Simulation summary

Q: What does r2SCAN with HSE06 band edges give for N on Al's site in ScAlN2 (Pmc21) (in the growth that favours it most)?
A: The formation energy with Fermi level in mid gap is 6.26 eV.

Q: What does r2SCAN with HSE06 band edges give for a vanadium-on-silicon substitution in zinc-blende SiC (optimal growth conditions for forming the defect) (remark: further charges may be stable)?
A: The formation energy with Fermi level in mid gap is 2.31 eV.

Q: What does r2SCAN+rVV10 with HSE06 band edges give for Ta_Zn in cubic ZnTe (optimal growth conditions for forming the defect)?
A: The formation energy with Fermi level in mid gap is 2.65 eV.

Task: estimate the r2SCAN with HSE06 band edges result for Si on P's site in SrP3 (C2/m) (site 4i at 0.42 0 0.13, in the growth that favours it most).
Answer: formation energy with Fermi level in mid gap 0.83 eV

Task: estimate the r2SCAN with HSE06 band edges result for N_S in tetragonal Nd10S19 (P4_2/n) (8g position, fractional coordinates 0.08, 0.61, 0.75, growth environment where the defect forms most readily).
Answer: formation energy with Fermi level in mid gap 2.96 eV

Q: What does r2SCAN with HSE06 band edges give for N_Se in cubic CdZn7Se8 (F-43m) (crystallographic site 16e at (0.87, 0.87, 0.87), synthesis conditions most favoring the defect)?
A: The formation energy with Fermi level in mid gap is 1.96 eV.

Task: estimate the r2SCAN with HSE06 band edges result for Cl_S in skutterudite Co2Ge3S3 (R-3) (Wyckoff position 18f (0.05, 0.45, 0.1), at the chemical potential limit most favorable to the defect) (remark: further charges may be stable).
Answer: formation energy with Fermi level in mid gap 1.39 eV

Task: estimate the r2SCAN with HSE06 band edges result for Zn vacancy in ZnBe3Te4 (P-43m) (in the growth that favours it most) (remark: further charges may be stable).
Answer: formation energy with Fermi level in mid gap 0.26 eV

Task: estimate the r2SCAN with HSE06 band edges result for Nd_Ba in tetragonal BaMgAsF (P4/nmm) (optimal growth conditions for forming the defect) (remark: further charges may be stable).
Answer: formation energy with Fermi level in mid gap 0.25 eV

Q: What does r2SCAN+rVV10 with HSE06 band edges give for F_S in monoclinic Sr5SeS4 (C2/m) (Wyckoff 4i, x = 0.2, y = 0, z = 0.3, growth conditions giving the defect its lowest formation energy) (remark: further charges may be stable)?
A: The formation energy with Fermi level in mid gap is -0.35 eV.

Q: What does r2SCAN with HSE06 band edges give for Cl on O's site in BaCl2·H2O (Pnma) (in the growth that favours it most)?
A: The formation energy with Fermi level in mid gap is 2.08 eV.

Q: What does r2SCAN with HSE06 band edges give for V_Cd in tetragonal Cd2OSe (I-42d) (optimal growth conditions for forming the defect) (remark: further charges may be stable)?
A: The formation energy with Fermi level in mid gap is 1.52 eV.